Calculated properties

With rev-vdW-DF2//r2SCAN+rVV10, we obtain for the etch step (*Si)2(*SiH)SiCl + H2O(g) → (*Si)2SiCl(OH) + *SiH2 (H2O breaking the Si-Si dimer bond) on Si(100)-(2×1), with one H on each dimer atom (1.18 nm² cell) (remark: not checked against measurements) an initial-state adsorption energy Ead (negative for binding) of -0.23 eV and a product energy relative to the separated reactants of -0.77 eV.
With r2SCAN+rVV10, we obtain for HfO2:Gd,Nb (6.25 and 6.25 cat%, respectively) in the monoclinic P21/c phase (zero stress, one Hf28Gd2Nb2O64 special quasirandom structure (SQS)) an average Born effective charge of Gd of 4.00 e, an average Born effective charge of Hf of 5.17 e, an average Born effective charge of Nb of 6.18 e and an average Born effective charge of O of -2.58 e.
With LAK on r2SCAN geometries, we obtain for an O atom (neighbours Ga at 1.84 Å (which has 5 O), Zn at 1.99 Å (4 O), In at 2.20 Å (6 O), In at 2.52 Å (6 O); 3.57 Å from the defect) at interstitial H (charge -1; as H on metal; nearest metals Ga at 1.6 Å, Ga at 2.2 Å, Ga at 3.2 Å, Ga at 3.3 Å and In at 3.4 Å) in amorphous mixed oxide of indium, gallium and zinc in the atomic proportions 1:4:1 (remark: such values missed their lab check; a learned potential made the glass; usually not the lowest form at this charge; includes a lasting rearrangement of the glass) a ¹⁷O QCC (C_Q) of -3.48 MHz and an asymmetry parameter η of the electric field gradient tensor of 0.18.
With DFT-r2SCAN, we obtain for a vacant O site with H and F introduced, near the interface of amorphous SiO2 on amorphous InGaZnO4 (5.6 Å into the a-SiO2 from interface 1) (remark: one site in one model; this method missed its lab check) an O–H bond length in charge state +2 of 1.000 Å, a harmonic O-H stretch frequency at charge +2 of 3096 cm^-1, an anharmonic ν̃(O–H) stretch, charge state +2 of 2743 cm^-1, a harmonic O–deuterium stretch wavenumber, q = +2 of 2254 cm^-1 and an anharmonic O-D LVM wavenumber, q = +2 of 2070 cm^-1.
Calculations on an isolated pair of neutral Ti and Ni atoms (lowest electronic state found, classical scattering by the repulsive part of the potential, by centre-of-mass energy) with scalar-relativistic CCSD(T) (remark: not checked against measurements) yield a MTCS at 100 eV of 3.00 Å², a MTCS at 300 eV of 1.85 Å², a MTCS at 1000 eV of 1.01 Å² and a MTCS at 3000 eV of 0.520 Å².
With DFT-HSE06, we obtain for H on N's site in wurtzite AlN (P63mc) (with the pure elements as reservoirs) (remark: not checked against measurements) an energy of defect formation with the Fermi level at the gap centre of 5.23 eV, a favored charge state for the Fermi level at the gap center of 2 e, an E_form at the VBM (q = +2) of -0.37 eV, an E_form at the VBM (q = 0) of 5.96 eV, an E_form at the VBM (q = -1) of 10.81 eV and an E_form at the VBM (q = -2) of 15.99 eV.
Calculations on a random distribution of iridium vacancies in IrSi (Pnma, no. 62) (12.0 defects per 100 lattice sites, i.e. 24% of the Ir sublattice) with DFT-PBEsol (remark: part may come from the host's own distortion; a cell changed shape, which a film might not allow) yield an rms displacement u_rms of atoms from their lattice sites of 0.22 Å and a largest principal strain against the perfect crystal at equal volume (in any cell, uncertain by up to 2 points) of 5.9 %.
Calculations on the reaction AlBrCl3* → AlCl3* + Br* on Al-terminated γ-TiAl(110) with RPBE//rev-vdW-DF2 yield an activation energy (Ea) relative to the adsorbed reactant state of 0.70 eV.